Simulation summary

Q: What does PBEsol+D3(BJ) give for Cd2Hg2SSeTe2 (Cmm2) (remark: doubtful: it includes the strain energy of another functional's geometry)?
A: The ΔE_mix vs. P-42m Cd4SSeTe2 and P-42m Hg4SSeTe2 is 3.037 meV atom⁻¹.